{"compound": "isokite (CaMgPO4F)", "system": "neutral phosphorus-site vacancy, 48-atom supercell, elemental reference states", "method": "DFT-r2SCAN", "formation energy [eV]": 13.68}
{"compound": "Zr3IrCoNiAl3", "space_group": "No. 143", "system": "neutral iridium-on-aluminum antisite defect, 27-atom supercell, elemental reference states", "method": "DFT-HSE06", "remark": "doubtful: it includes the strain energy of another functional's geometry", "formation energy [eV]": 0.64}
{"compound": "La3ScSn12", "space_group": "No. 123", "system": "neutral lanthanum-site vacancy (site 1 of 2), 32-atom supercell, elemental reference states", "method": "AM05", "remark": "doubtful: it includes the strain energy of another functional's geometry", "formation energy [eV]": 3.05}
{"compound": "Ga8Se3S5", "space_group": "P3m1", "system": "neutral S vacancy (site 3 of 5), 48-atom cell, from the pure elements", "method": "r2SCAN+D3(BJ)", "formation energy [eV]": 3.61}
{"compound": "In2GaBSb4", "space_group": "No. 25", "system": "neutral gallium-site vacancy, 32-atom supercell, elemental reference states", "method": "r2SCAN+SOC", "remark": "doubtful: it includes the strain energy of another functional's geometry", "formation energy [eV]": 1.84}
{"compound": "CsCl-type uranium monoarsenide", "system": "neutral arsenic-site vacancy, As-rich environment, 32 atoms per supercell", "method": "DFT-r2SCAN", "formation energy [eV]": 2.42}
{"compound": "TiPd3", "space_group": "I4/mmm", "system": "neutral Pd vacancy (site 2 of 2), 32-atom cell, Pd-rich", "method": "DFT-r2SCAN", "formation energy [eV]": 2.08}
{"compound": "In2Ga3P3Sb2", "space_group": "Cm", "system": "neutral Sb-on-Ga antisite (next to 4 P), 30-atom cell, from the pure elements", "method": "DFT-PBEsol", "formation energy [eV]": 1.48}
{"compound": "AgAl5", "space_group": "P4/mmm", "system": "neutral H interstitial, 24-atom cell, Al-rich", "method": "TPSS", "remark": "doubtful: it includes the strain energy of another functional's geometry", "formation energy [eV]": 0.65}
{"compound": "TiIr2In", "space_group": "No. 123", "system": "neutral titanium-on-iridium antisite defect, 32-atom supercell, elemental reference states", "method": "DFT-r2SCAN", "formation energy [eV]": 0.96}
{"compound": "BaOs4Sb12", "space_group": "No. 204", "system": "neutral xenon interstitial, 34-atom supercell, elemental reference states", "method": "r2SCAN+D3(BJ)-ATM", "remark": "doubtful: it includes the strain energy of another functional's geometry", "formation energy [eV]": 7.60}
{"compound": "La3HfSb5", "space_group": "P63/mcm", "system": "neutral Sb-on-Hf antisite, 36-atom cell, from the pure elements", "method": "DFT-r2SCAN", "formation energy [eV]": 3.13}
{"compound": "Ag2CdGeS4", "space_group": "No. 121", "system": "neutral cadmium-site vacancy, 32-atom supercell, elemental reference states", "method": "DFT-PBEsol", "formation energy [eV]": 2.47}
{"compound": "KNa2Ag3P2", "space_group": "No. 166", "system": "neutral sodium self-interstitial, 32-atom supercell, elemental reference states", "method": "optB86b-vdW", "remark": "doubtful: it includes the strain energy of another functional's geometry", "formation energy [eV]": 1.02}
{"compound": "Mg2RhSi", "space_group": "No. 194", "system": "neutral rhodium-site vacancy, 32-atom supercell, elemental reference states", "method": "DFT-HSE06", "remark": "doubtful: it includes the strain energy of another functional's geometry", "formation energy [eV]": 4.06}
{"compound": "KLaGeS4", "space_group": "No. 4", "system": "neutral germanium-on-sulfur antisite defect (site 4 of 4), 28-atom supercell, elemental reference states", "method": "LAK", "remark": "doubtful: it includes the strain energy of another functional's geometry", "formation energy [eV]": 4.21}
{"compound": "Ti2MnRh2CuGa2", "space_group": "P-4m2", "system": "neutral Ga vacancy, 32-atom cell, from the pure elements", "method": "DFT-r2SCAN", "formation energy [eV]": 3.55}
{"compound": "Mg5MnPt6", "space_group": "No. 71", "system": "neutral platinum-on-magnesium antisite defect (site 3 of 3), 24-atom supercell, elemental reference states", "method": "r2SCAN+rVV10", "remark": "doubtful: it includes the strain energy of another functional's geometry", "formation energy [eV]": 1.47}
{"compound": "BaH2O7Br2", "space_group": "No. 15", "system": "neutral argon interstitial, 24-atom supercell, elemental reference states", "method": "DFT-HSE06", "formation energy [eV]": 1.18}
{"compound": "K2Pb2AsSb", "space_group": "No. 156", "system": "neutral antimony self-interstitial, 24-atom supercell, elemental reference states", "method": "optB86b-vdW", "remark": "doubtful: it includes the strain energy of another functional's geometry", "formation energy [eV]": 1.54}
{"compound": "Ta3Rh", "space_group": "No. 223", "system": "neutral rhodium-site vacancy, Rh-rich environment, 32 atoms per supercell", "method": "DFT-PBEsol", "formation energy [eV]": 5.21}
{"compound": "VSnS3Te", "space_group": "No. 156", "system": "neutral sulfur self-interstitial, 24-atom supercell, elemental reference states", "method": "MACE-MPA-0 (machine-learned potential)", "remark": "doubtful: it includes the strain energy of another functional's geometry", "formation energy [eV]": 2.02}
{"compound": "GaAl3As3Sb", "space_group": "No. 25", "system": "neutral arsenic-on-gallium antisite defect, 32-atom supercell, elemental reference states", "method": "DFT-HSE06", "remark": "doubtful: it includes the strain energy of another functional's geometry", "formation energy [eV]": 2.33}
{"compound": "Mn12Ge5", "space_group": "No. 155", "system": "neutral germanium-site vacancy (11-fold site), Mn-rich environment, 34 atoms per supercell", "method": "PET-OMat-S (machine-learned potential)", "formation energy [eV]": 1.56}